{"compound": "PtCuAl2", "space_group": "Cm", "method": "DFT-PBEsol", "average of the 13 shortest interatomic distances from the Pt site [Å]": 2.775}